{"formula": "N vacancy near the SiO2/GaN interface, polar faces of GaN", "case": "depth 1.3 Å in GaN, interface 1 = Ga-polar (0001) GaN meeting SiO2, 4 Ga nearest neighbours", "xc": "TASK", "remark": "one site in one model; the defect moves or rebonds away from this site; includes a wider rearrangement of the stack; a lower state of another sort isn't counted; not converged with the cell's size; the same calculation in HSE06 missed its lab check", "effective correlation energy U_eff at charge state +2 [eV]": -0.22}
{"formula": "O-vacancy defect near the interface of an amorphous Y2O3 film on amorphous SiO2", "case": "3-coordinated site (all Y) in amorphous Y2O3, 4.3 Å away from interface 1", "xc": "r2SCAN", "remark": "one site in one model; a lower structure may be missing; the same calculation in HSE06 missed its lab check", "effective correlation energy U_eff at charge state +1 [eV]": 0.67}
{"formula": "interstitial H near the interface of amorphous ZrO2 on amorphous Al2O3", "case": "4.7 Å into the amorphous Al2O3 from interface 2, bonded to 1 O at charge +1, bonded to 2 Al at charge -1", "xc": "HSE06", "remark": "one site in one model; its depth differs with its charge; this method missed its lab check", "effective correlation energy U_eff at charge state 0 [eV]": -3.29}
{"formula": "vacant O site near the boundary between HfO2 and GaAs(110)", "case": "4.2 Å into amorphous HfO2 from interface 1, the upper GaAs(110) face against HfO2, site bonded to 4 Hf", "xc": "TASK", "remark": "one site in one model; includes a wider rearrangement of the stack; the same calculation in HSE06 missed its lab check", "effective correlation energy U_eff at charge state -1 [eV]": 0.69}
{"formula": "N on O's site in amorphous In-Ga-Zn oxide (In:Ga:Zn = 5:1:6)", "case": "at an O site originally bonded to Ga at 1.82 Å, Zn at 1.85 Å, In at 2.06 Å", "xc": "r2SCAN", "remark": "a learned potential made the glass; not checked against measurements, and a related check on crystals missed; a single hole may be bound too weakly; one site in one model", "correlation energy U [eV]": 0.10}
{"formula": "substitutional Fe on an Ga site near the amorphous Al2O3/amorphous InGaZnO4 interface", "case": "5-coordinated site (all O) in amorphous InGaZnO4, 0.4 Å away from interface 2", "xc": "HSE06", "remark": "one site in one model", "effective correlation energy U_eff at charge state 0 [eV]": 1.78}
{"formula": "interstitial O close to the interfaces between SiO2 and both polar basal faces of 4H-SiC (model 3)", "case": "0.7 Å into the amorphous SiO2 from interface 1, the Si face, (0001), of 4H-SiC against SiO2, bonded to 1 C + 1 Si at charge +2, bonded to 2 Si at charge -2", "xc": "TASK", "remark": "one site in one model; a charge may be bound only by the small cell; the same calculation in HSE06 missed its lab check", "effective correlation energy U_eff at charge state 0 [eV]": 3.47, "effective correlation energy U_eff at charge state -1 [eV]": -0.13}
{"formula": "interstitial oxygen in amorphous indium gallium oxide (In:Ga = 1:1)", "case": "at a site where it rests at charge 0 as a peroxide ion, with O bonded to Ga at 1.89 Å, In at 2.21 Å, and O bonded to In at 2.15 Å, Ga at 2.27 Å, In at 2.37 Å", "xc": "HSE06 (relaxed in HSE06)", "remark": "a learned potential made the glass; not checked against measurements, and a related check on crystals missed; one site in one model", "correlation energy U [eV]": -0.10}
{"formula": "V_Ga near the interface of pseudomorphic Al0.5Ga0.5N on GaN(0001)", "case": "GaN (000-1) N-face against Al0.5Ga0.5N, interface 2, 3.5 Å into Al0.5Ga0.5N, site bonded to 4 N", "xc": "TASK", "remark": "one site in one model; the defect moves or rebonds away from this site; a broken-symmetry spin state; the same calculation in HSE06 missed its lab check", "effective correlation energy U_eff at charge state +2 [eV]": -1.05, "effective correlation energy U_eff at charge state +1 [eV]": 0.61}
{"formula": "gallium vacancy near the interface of Al2O3 with the As-terminated (001) surface of In0.5Ga0.5As", "case": "In0.5Ga0.5As side of interface 1 (upper As-terminated (001) face, against Al2O3), 5.4 Å deep, coordinated by 4 As", "xc": "HSE06", "remark": "one site in one model; the defect moves or rebonds away from this site; this method missed its lab check", "effective correlation energy U_eff at charge state +2 [eV]": -0.44}
{"formula": "substitutional Mg on an Al site near the amorphous Al2O3/amorphous InGa3Zn2O8 interface", "case": "5-coordinated site (all O) in amorphous InGa3Zn2O8, 0.0 Å away from interface 1", "xc": "HSE06", "remark": "one site in one model; involves a charge at which the stack's own anions bond to each other; this method missed its lab check", "effective correlation energy U_eff at charge state 0 [eV]": -0.38}
{"formula": "N at the O site near the Al0.25Ga0.75N(0001) interface with Al2O3 on top", "case": "interface 2, Al0.25Ga0.75N (000-1) (N face)/amorphous Al2O3, d = 2.9 Å into the Al2O3, site bonded to 3 Al atoms", "xc": "TASK", "remark": "one site in one model; its depth differs with its charge; the same calculation in HSE06 missed its lab check", "effective correlation energy U_eff at charge state 0 [eV]": 1.80}
{"formula": "W on Hf's site near the interface of amorphous HfO2 on monolayer WSe2", "case": "3.4 Å into the amorphous HfO2 from interface 1, at a site bonded to 6 O", "xc": "HSE06+D3(BJ)", "remark": "one site in one model; this method missed its lab check", "effective correlation energy U_eff at charge state +1 [eV]": 0.67, "effective correlation energy U_eff at charge state 0 [eV]": 0.79, "effective correlation energy U_eff at charge state -1 [eV]": 0.56}
{"formula": "O interstitial near the amorphous HfO2/amorphous Al2O3 interface", "case": "1.5 Å deep in the amorphous Al2O3 measured from interface #1, number of bonds: 2 to O for charge +2 e, 2 to Al and 1 to Hf for charge -2 e", "xc": "r2SCAN", "remark": "one site in one model; not converged with the cell's size; the same calculation in HSE06 missed its lab check", "effective correlation energy U_eff at charge state 0 [eV]": 2.38, "effective correlation energy U_eff at charge state -1 [eV]": -1.09}
{"formula": "H interstitial near the interfaces of ZrO2 on SiO2 on Si(001)", "case": "0.3 Å into the a-SiO2 layer from interface 4 with the lower (001) face of Si, bonds to 1 O when charged +1, to 1 Si when charged -1", "xc": "TASK", "remark": "one site in one model; its depth differs with its charge; the same calculation in HSE06 missed its lab check", "effective correlation energy U_eff at charge state 0 [eV]": -1.18}
{"formula": "O_i near the SiO2/Al0.25Ga0.75N interface, both polar faces of Al0.25Ga0.75N", "case": "2.4 Å into the Al0.25Ga0.75N from interface 2, the N face, (000-1), of Al0.25Ga0.75N against SiO2, bonded to 2 Al + 2 Ga at charge +2, bonded to 2 Al + 1 Ga at charge -2", "xc": "HSE06", "remark": "one site in one model; includes a wider rearrangement of the stack; not converged with the cell's size; an unsure charge correction; this method missed its lab check", "effective correlation energy U_eff at charge state -1 [eV]": -1.05}